Task: estimate the PET-OMat-S (machine-learned potential) result for the (11-20) surface of BaCuP in P63/mmc (8.2 Å film).
Answer: specific surface energy 0.62 J m⁻²

Q: What does DFT-PBEsol give for the (110) surface of CoNiSi2 in Pmm2, No. 25 (4.3 Å thick film)?
A: The specific surface energy is 1.54 J m⁻².

Task: estimate the PET-MAD-S 1.6 (machine-learned potential) result for the (100) surface of NbW2 in I4/mmm, No. 139 (4.8 Å thick film).
Answer: specific surface energy 3.75 J m⁻²

Task: estimate the PW91 result for the (110) surface of MgIn in P4/mmm, No. 123 (13.9 Å thick film) (remark: doubtful: it includes the strain energy of another functional's geometry).
Answer: specific surface energy 0.54 J m⁻²

Q: What does MS2 give for the (11-20) surface of CdZnS2 in P3m1, No. 156 (7.9 Å thick film) (remark: doubtful: it includes the strain energy of another functional's geometry)?
A: The specific surface energy is 0.35 J m⁻².

Q: What does DFT-r2SCAN give for the (010) surface of LiInSe2 in Pna21 (8.4 Å film)?
A: The specific surface energy is 0.43 J m⁻².

Q: What does DFT-r2SCAN give for the (001) surface of rutile germanium(IV) oxide in P4_2/mnm, No. 136 (10.2 Å thick film)?
A: The specific surface energy is 2.36 J m⁻².

Q: What does DFT (LDA) give for the (100) surface of HfSnO4 in Cmmm, No. 65 (6.8 Å thick film) (remark: doubtful: it includes the strain energy of another functional's geometry)?
A: The specific surface energy is 1.10 J m⁻².